Simulation summary

We ran HISS on orthorhombic ScRhPtAu (space group Pmmm) and found that its lowest optical-branch frequency at the BZ center (negative for an imaginary mode) is 96.47 cm^-1.

We ran GGA-PBEsol on LaLuO3 (space group P3m1) (at 6 GPa) and found that its lowest optical-branch frequency at the BZ center (negative for an imaginary mode) is 107.0 cm^-1, its lattice thermal conductivity at 300 K, averaged over x, y and z is 7.199 W/m·K, its lattice contribution to the thermal conductivity normal to the c axis at 300 K is 6.867 W/m·K, its c-axis component of the lattice thermal conductivity tensor at 300 K is 7.864 W/m·K and its κ_l,avg (300 K, no isotope scattering) is 7.200 W/m·K.

When cubic NbFe2In (space group Fm-3m) ((110) biaxial strain, ε = -1%) is calculated with HSE, the lowest optical-branch frequency at the BZ center (negative for an imaginary mode) is 192.1 cm^-1.

When rhombohedral PbMnF6 (space group R-3m) is calculated with HSE, the lowest optical-branch frequency at the BZ center (negative for an imaginary mode) is -40.42 cm^-1.

When rhombohedral strontium zinc oxide (SrZnO2) (space group R-3m) is calculated with GGA-PBEsol, the lowest optical-branch frequency at the BZ center (negative for an imaginary mode) is 117.6 cm^-1, the relative permittivity ε_r (electronic contribution, averaged over directions) is 3.445, the static refractive index n(0) averaged over directions is 1.856 and the linear birefringence (e-ray index minus o-ray index) is 0.159.

When unstrained CuAlO2 (delafossite, R-3m) is measured, the thermal conductivity is 3.5 W/(m K) (298 K, bulk material) and the thermal conductivity is 3.5 W/(m K) (298 K). When delafossite CuAlO2 (space group R-3m) (+1% biaxial strain in the (10-10) plane) is calculated with GGA-PBEsol, the lowest optical-branch frequency at the BZ center (negative for an imaginary mode) is 155.1 cm^-1, the lattice thermal conductivity at 300 K, averaged over x, y and z is 56.06 W/m·K, the lattice contribution to the thermal conductivity normal to the c axis at 300 K is 49.76 W/m·K, the c-axis component of the lattice thermal conductivity tensor at 300 K is 68.67 W/m·K and the κ_l,avg (300 K, no isotope scattering) is 56.85 W/m·K.

We ran PET-MAD-S 1.6 (machine-learned potential) on orthorhombic Zn2HfO4 (space group Pbam) and found that its lowest optical-branch frequency at the BZ center (negative for an imaginary mode) is 44.92 cm^-1, its lattice thermal conductivity at 300 K, averaged over x, y and z is 7.423 W/m·K and its κ_l,avg (300 K, no isotope scattering) is 7.504 W/m·K.

When TaIn3 (space group I4/mmm) is calculated with GGA-PBEsol, the lowest optical-branch frequency at the BZ center (negative for an imaginary mode) is 76.16 cm^-1.

When cubic Mg3ZnO4 (space group P-43m) is calculated with GGA-PBEsol, the lowest optical-branch frequency at the BZ center (negative for an imaginary mode) is 178.7 cm^-1, the lattice thermal conductivity at 300 K, averaged over x, y and z is 37.07 W/m·K and the κ_l,avg (300 K, no isotope scattering) is 40.10 W/m·K.

When triclinic In2Ga4NP4As (space group P1) (under biaxial strain of +1% in the (100) plane, other dimensions fixed) is calculated with r²SCAN, the lowest optical-branch frequency at the BZ center (negative for an imaginary mode) is 69.98 cm^-1.

When KGeO6I (space group P312) is calculated with PBEsol+D3(BJ), the lowest optical-branch frequency at the BZ center (negative for an imaginary mode) is 118.4 cm^-1, the relative permittivity ε_r (electronic contribution, averaged over directions) is 3.175, the static refractive index n(0) averaged over directions is 1.782 and the linear birefringence (e-ray index minus o-ray index) is -0.292.

We ran r²SCAN on cubic Ba2CaSeO6 (space group Fm-3m) and found that its lowest optical-branch frequency at the BZ center (negative for an imaginary mode) is 118.6 cm^-1, its lattice thermal conductivity at 300 K, averaged over x, y and z is 7.034 W/m·K and its κ_l,avg (300 K, no isotope scattering) is 7.141 W/m·K.

When Mo6IrPt (space group P4/mmm) is calculated with PET-MAD-S 1.6 (machine-learned potential), the lowest optical-branch frequency at the BZ center (negative for an imaginary mode) is 89.61 cm^-1.

When hexagonal SrIr3B2 (space group P6/mmm) is calculated with GGA-PBEsol, the lowest optical-branch frequency at the BZ center (negative for an imaginary mode) is 95.07 cm^-1, the ρ_ph(300 K) in the ab plane is 12.26 μΩ-cm, the phonon resistivity ρ_ph parallel to c at T = 300 K is 12.78 μΩ-cm, the λ_e-ph is 0.198 and the conduction-electron mean free path at 300 K is 20.32 nm.

When orthorhombic LaBiAl2O6 (space group Imm2) (uniaxial strain ε = +1.5% along [100]) is calculated with r²SCAN, the lowest optical-branch frequency at the BZ center (negative for an imaginary mode) is 38.86 cm^-1.

When MgHf3N4 (space group Pm-3m) is calculated with PET-OMAD-S (machine-learned potential), the lowest optical-branch frequency at the BZ center (negative for an imaginary mode) is 145.3 cm^-1.